Calculated properties

Calculations on the reaction C8H11O2Si* + H* → C6H6 + C2H6O2Si* at a full inhibitor layer of trimethoxy(phenyl)silane (bound by SiPh(OMe)3 + H* → SiC8H11O2* + CH4O; 2.5 per nm²) on OH-terminated amorphous HfO₂ (6.7 OH nm⁻²) (slab cell with a surface area of 1.19 nm²) with transition-state theory on ωB97M-V//r²SCAN+rVV10 (remark: r2SCAN+rVV10 missed its lab check on layers' densities and losses; one patch of a glass that a learned potential made; other bonds change too; the loss may only thin the layer; with estimated vibrations) yield a log10 of the net rate per site in s⁻¹, ignoring competing reactions (150 °C) of -8.0, a log10 of the net rate per site in s⁻¹, ignoring competing reactions (250 °C) of -4.0, a log10 of the net rate per site in s⁻¹, ignoring competing reactions (350 °C) of -1.2 and a log10 of the net rate per site in s⁻¹, ignoring competing reactions (450 °C) of 0.8. Calculations on MoO2Cl2 adsorbed on a full inhibitor layer of butylamine (bound by BuNH2 → C4H10N* + ½ H2; 5.6 per nm²), less one molecule per cell, on clean TiN (100) facet (at a gas pressure of 10 Pa, in a 1.78 nm² simulation cell) with transition-state theory on optB88-vdW//r²SCAN+rVV10 (remark: not checked against measurements; with estimated vibrations) yield a log10 of the equilibrium fractional coverage by the intact molecule, ignoring reactions (400 °C) of 0.0. With transition-state theory on r²SCAN+rVV10, we obtain for the reaction HfCl4 → HfCl3* + Cl* at a full inhibitor layer of aniline (bound by aniline → C6H6N* + ½ H2; 3.7 per nm²) on clean Cu(110) (at a gas pressure of 10 Pa, in a 1.08 nm² simulation cell) (remark: not checked against measurements; from a constrained structure, not a true saddle; the inhibitors move aside, over an unknown barrier; with estimated vibrations) a Arrhenius activation energy of the reaction from the adsorbed state (250 °C) of 0.85 eV, a log10 of the prefactor of the reaction from the adsorbed state in s⁻¹ (250 °C) of 13.1, a log10 of the rate constant of the reaction from the adsorbed state in s⁻¹ (250 °C) of 4.9, a log10 of the reverse rate constant in s⁻¹ (250 °C) of 5.2 and a log10 of the forward rate per site in s⁻¹, ignoring the reverse reaction (250 °C) of -2.3. With rev-vdW-DF2//r²SCAN+rVV10, we obtain for the reaction Co(CO)3(NO) → Co(CO)2(NO)* + CO at a full inhibitor layer of (dimethylamino)trimethylsilane (bound by SiMe3(NMe2) + H* → SiC3H9* + C2H7N; 0.7 per nm²) on SiOCH model surface of methylated a-SiO₂ (2.8 Si-CH₃/nm², 1.4 OH/nm²) (slab cell with a surface area of 1.45 nm²) (remark: not checked against measurements; from a constrained structure, not a true saddle; one patch of a glass that a learned potential made; the slab may have a lower form) a transition-state energy (relative to the separated reactants) of 1.05 eV, an activation barrier (from the adsorbed state) of 1.46 eV and a shift of the transition-state energy by the inhibitor (inhibited less uninhibited surface, each at its best site) of 0.02 eV. Calculations on tris(acetylacetonato)ruthenium adsorbed on bare W(110) (1.48 nm² cell) with transition-state theory on r²SCAN+rVV10 (remark: crowded by its periodic images; the adsorbed molecule has a nearly broken bond) yield a Arrhenius activation energy of molecular desorption (250 °C) of 8.11 eV, a log10 of the prefactor of molecular desorption in s⁻¹ (250 °C) of 25.0, a log10 of the rate constant of molecular desorption in s⁻¹ (150 °C) of -71.6, a log10 of the rate constant of molecular desorption in s⁻¹ (250 °C) of -53.1, a log10 of the rate constant of molecular desorption in s⁻¹ (350 °C) of -40.6 and a log10 of the rate constant of molecular desorption in s⁻¹ (450 °C) of -31.6. Calculations on bis(cyclopentadienyl)cobalt adsorbed on a full inhibitor layer of butanethiol (bound by BuSH → C4H9S* + ½ H2; 5.7 per nm²), less one molecule per cell, on clean Ru(0001) (slab cell with a surface area of 1.57 nm²) with transition-state theory on r²SCAN+rVV10 (remark: not checked against measurements; with estimated vibrations) yield a Arrhenius activation energy of molecular desorption (250 °C) of 0.42 eV, a log10 of the prefactor of molecular desorption in s⁻¹ (250 °C) of 16.5, a log10 of the rate constant of molecular desorption in s⁻¹ (150 °C) of 11.4, a log10 of the rate constant of molecular desorption in s⁻¹ (250 °C) of 12.4 and a log10 of the rate constant of molecular desorption in s⁻¹ (350 °C) of 13.1.